First-principles data

With r2SCAN, we obtain for GeSiAs2O (space group Cc, monoclinic) a harmonic average of the effective mass of holes over crystal directions of 0.522 m_e.
Calculations on a sheet of SrPbPBr (on the lattice of SrPbPI) with PBE+D3 (remark: doubtful) yield an ionization potential (IP) of 6.00 eV.